Formula, Space group, System, Theory, Remark, Result
TiTaAl4, Amm2, "neutral Al vacancy (site 4 of 4), 36-atom cell, from the pure elements", DFT-PBE, -, defect formation energy 2.05 eV
face-centered cubic Ag, -, "substitutional Cd impurity, substitution level 1/27", BLYP, doubtful, energy of substitution -0.29 eV
WMoTe4, C2/m, -, HSE06@PBE, -, theoretical E_gap 1.01 eV
(11-20) Hg2SeTe surface, "R3m, no. 160", 6.9 Å slab, DFT-PBE, -, ionization potential (IP) 5.15 eV
cubic ZnTe, -, "Sb substitutional on Te, substitution level 1/16", DFT-PBEsol, -, energy of substitution 1.39 eV
CsRbW4O12, "F-43m, no. 216", -, PET-OMAD-S (machine-learned potential), -, cell volume per atom 15.4 Å³ per atom
Ta3Nb5, Pmmm, -, DFT-PBEsol, -, cell volume per atom 17.6 Å³ per atom
romarchite (SnO), -, "isolated sheet, 2 layers thick", PBE+D3(BJ), -, mean nearest-neighbor separation 2.248 Å; out-of-plane distance between the outermost atoms 7.158 Å; avg. interlayer spacing 4.811 Å
CdHgTe2, "P3m1, no. 156", "neutral Te vacancy defect (next to 1 Cd and 3 Hg), 36-atom host supercell", DFT (LDA), -, theoretical largest Eg near the Fermi energy 0.233 eV; theoretical gap between the highest occupied and lowest unoccupied levels 0.233 eV
(101) LaMn2Si2 surface, "I4/mmm, no. 139", 11.1 Å slab, BLYP, -, work function φ 4.23 eV
NaMoO2, R-3m, "(11-20) surface, 4.2 Å film", DFT-r2SCAN, -, surface energy γ 1.42 J/m^2
In2Ga2As3Sb, "Pm, no. 6", -, DFT-r2SCAN, -, a 6.940 Å; b lattice parameter 4.216 Å; c-axis lattice parameter 7.402 Å